Within r²SCAN+rVV10, Ag3IBr2 (space group Pmmm) is found to have a magnetic moment of 0.0 μB/atom.
Within r²SCAN+U+rVV10, Ti2SeBr4 (space group C2/m) is found to have a magnetic moment of 0.0 μB/atom.
Within r²SCAN, cubic perovskite MgCsH3 is found to have a magnetic moment of 0.0 μB/atom.
Within GGA-PBE, Sc2Ni3Si4 (space group Cmce) is found to have a magnetic moment of 0.0 μB/atom.
Within r²SCAN, Cs5CuSb2 (space group R-3m) is found to have a magnetic moment of 0.0 μB/atom.
Within r²SCAN+U+rVV10, CoCuTl2Cl6 (space group I4/m) (remark: the magnetic order is undecided) is found to have a magnetic moment of 0.2 μB/atom.
scheelite-type LuAsO4 was studied in HSE, where its magnetic moment equals 0.0 μB/atom.
Within HSEsol, MgNaSb (space group P63/mmc) is found to have a magnetic moment of 0.0 μB/atom.